Calculated properties

## cubic Ta2MoMn (#225)
LDA results
volume per atom: 15 Å^3/atom

## Fe3AlSiGe (P4mm)
PBEsol results
volume per atom: 11 Å^3/atom

## monoclinic Mn2Co2Al7 (#12), under biaxial strain of +1% in the (001) plane
r2SCAN results
d_max from Al to its first coordination shell: 2.915 angstrom
lattice strain Δd/d0 of the (001) planes: -0.479 %

## rhombohedral Ca2Rh3Pt (#166), at a pressure of 2.5 GPa
PBEsol results
volume per atom: 17 Å^3/atom